First-principles data

cubic double perovskite Ba2AgO6I, at 12 GPa / MACE-MPA-0 (machine-learned potential) / V/N 14.1 A^3/atom
ordered HgS0.5Se0.25Te0.25 (space group P3m1), P3m1-type order, 30% pairs of dissimilar atoms / Stillinger-Weber (force field) / V/N 27.7 A^3/atom